DFT results

harmonic transition-state theory on RPBE//rev-vdW-DF2 run on reaction H2* + F* → HF* + H* on Mo(110) precovered with 8.0 O per nm², surface cell area 1.12 nm² finished: log10 of the site-normalized forward rate constant in s⁻¹ at unit coverages, 200 °C = 0.3, log10 of the site-normalized forward rate constant in s⁻¹ at unit coverages, 300 °C = 2.0, log10 of the site-normalized forward rate constant in s⁻¹ at unit coverages, 400 °C = 3.2, log10 kb (s⁻¹ per site, unit coverages) at 300 °C = 8.9
harmonic transition-state theory on RPBE//rev-vdW-DF2 run on N(CH3)2* dissociation to CH3NCH2* + H* over the Ru/Si-terminated CsCl-type RuSi(110) slab finished: log10 of the rate constant of the forward reaction in s⁻¹ at 200 °C = 4.4, log10 of the rate constant of the forward reaction in s⁻¹ at 300 °C = 5.8, log10 of the rate constant of the forward reaction in s⁻¹ at 400 °C = 6.9, log10 kb (s⁻¹ per site, unit coverages) at 300 °C = 7.6
harmonic transition-state theory on optB88-vdW//rev-vdW-DF2 run on reaction Ir(MeCp)(cod)* → Ir(cyclo[C(CH2)CHCHCHCH])(cod)* + H* on Ir(111) precovered with 1.2 (MeCp) per nm², 1.61 nm² cell, cod: 1,5-cyclooctadiene (remark: the same calculation in rev-vdW-DF2 missed its lab check on clean surfaces' barriers; may be too fast, as any rise to the separated fragments isn't counted) finished: log10 of the rate constant of the forward reaction in s⁻¹ at 200 °C = 2.2, log10 of the rate constant of the forward reaction in s⁻¹ at 300 °C = 4.0, log10 of the rate constant of the forward reaction in s⁻¹ at 400 °C = 5.3
harmonic transition-state theory on optB88-vdW//rev-vdW-DF2 run on reaction Ti(CH3CH(CH3)OH)(CH3CH(CH3)O)3N* → Ti(CH3CH(CH3)O)3N* + CH3CH(CH3)OH* on N/Ti-terminated TiN(100) (remark: the same calculation in rev-vdW-DF2 missed its lab check on barriers) finished: log10 of the rate constant of the forward reaction in s⁻¹ at 200 °C = 8.2, log10 of the rate constant of the forward reaction in s⁻¹ at 300 °C = 9.1, log10 of the rate constant of the forward reaction in s⁻¹ at 400 °C = 9.7, log10 kb (s⁻¹ per site, unit coverages) at 300 °C = 8.8
harmonic transition-state theory on RPBE//rev-vdW-DF2 run on the reaction Rh(cod)(Cp)* → Rh(cyclo[CCHCHCHCH])(cod)* + H* on Rh(111) precovered with 5.1 H per nm², 1.57 nm² cell, cod: 1,5-cyclooctadiene (remark: the barrier may be too high, as the path starts above the reactants' lowest state; may be too fast, as any rise to the separated fragments isn't counted; the reactant is unbound in this method, so this means little) finished: log10 of the rate constant of the forward reaction in s⁻¹ at 200 °C = 8.2, log10 of the rate constant of the forward reaction in s⁻¹ at 300 °C = 9.1, log10 of the rate constant of the forward reaction in s⁻¹ at 400 °C = 9.7
harmonic transition-state theory on rev-vdW-DF2 run on CH2C(O)CHC(CH2)O(a) → CH2C(CH)O(a) + CH2CO(a) on the ruthenium (10-15) surface (remark: this method missed its lab check on barriers) finished: log10 of the rate constant of the forward reaction in s⁻¹ at 200 °C = 2.5, log10 of the rate constant of the forward reaction in s⁻¹ at 300 °C = 4.4, log10 of the rate constant of the forward reaction in s⁻¹ at 400 °C = 5.8, log10 kb (s⁻¹ per site, unit coverages) at 300 °C = 5.5
harmonic transition-state theory on RPBE//rev-vdW-DF2 run on the reaction CNH2* → CNH* + H* on Al-terminated γ-TiAl(110) finished: log10 of the rate constant of the forward reaction in s⁻¹ at 200 °C = 0.5, log10 of the rate constant of the forward reaction in s⁻¹ at 300 °C = 2.7, log10 of the rate constant of the forward reaction in s⁻¹ at 400 °C = 4.3, log10 kb (s⁻¹ per site, unit coverages) at 300 °C = 0.2
harmonic transition-state theory on RPBE//rev-vdW-DF2 run on loss of one H atom from adsorbed SiHCl to the Ni/Si-terminated NiSi(111) surface, leaving SiCl* and H* (remark: the saddle is mainly another motion than the bond's breaking) finished: log10 of the rate constant of the forward reaction in s⁻¹ at 200 °C = 8.7, log10 of the rate constant of the forward reaction in s⁻¹ at 300 °C = 9.4, log10 of the rate constant of the forward reaction in s⁻¹ at 400 °C = 9.8, log10 kb (s⁻¹ per site, unit coverages) at 300 °C = 2.8
harmonic transition-state theory on optB88-vdW//rev-vdW-DF2 run on CH2CCCHCHCHCC(a) → CH2CCCHCHCH(a) + C2(a), IrAl(110), Al/Ir termination (remark: the same calculation in rev-vdW-DF2 missed its lab check on barriers) finished: log10 of the rate constant of the forward reaction in s⁻¹ at 200 °C = -0.3, log10 of the rate constant of the forward reaction in s⁻¹ at 300 °C = 2.0, log10 of the rate constant of the forward reaction in s⁻¹ at 400 °C = 3.6, log10 kb (s⁻¹ per site, unit coverages) at 300 °C = 3.2
harmonic transition-state theory on rev-vdW-DF2 run on reaction Hf(N(CH3)2)* → Hf(CH3NCH2)* + H* on Hf/N-terminated HfN(100) (remark: this method missed its lab check on barriers; the program warned about an electronic state; the barrier may be too low, as DFT didn't follow the whole path) finished: log10 of the rate constant of the forward reaction in s⁻¹ at 200 °C = 8.6, log10 of the rate constant of the forward reaction in s⁻¹ at 300 °C = 9.3, log10 of the rate constant of the forward reaction in s⁻¹ at 400 °C = 9.8, log10 kb (s⁻¹ per site, unit coverages) at 300 °C = 6.8
harmonic transition-state theory on RPBE//rev-vdW-DF2 run on reaction dmap* + N2H4* → Hdmap* + NH2NH* on Cu(111), Hdmap: 1-dimethylamino-2-propanol, dmap: 1-dimethylamino-2-propoxide finished: log10 of the site-normalized forward rate constant in s⁻¹ at unit coverages, 200 °C = 7.1, log10 of the site-normalized forward rate constant in s⁻¹ at unit coverages, 300 °C = 8.0, log10 of the site-normalized forward rate constant in s⁻¹ at unit coverages, 400 °C = 8.6, log10 kb (s⁻¹ per site, unit coverages) at 300 °C = 10.7
harmonic transition-state theory on rev-vdW-DF2 run on reaction NbCp(CO)4* + H* → Nb(CO)4* + CpH* on Si-terminated NbSi2(10-12) (remark: this method missed its lab check on barriers; the saddle is only one stage's, and another may be higher; the barrier may be far too high, as the path may not begin at the reactant's lowest pose; DFT didn't follow the whole path) finished: log10 of the site-normalized forward rate constant in s⁻¹ at unit coverages, 200 °C = -6.0, log10 of the site-normalized forward rate constant in s⁻¹ at unit coverages, 300 °C = -2.5, log10 of the site-normalized forward rate constant in s⁻¹ at unit coverages, 400 °C = 0.0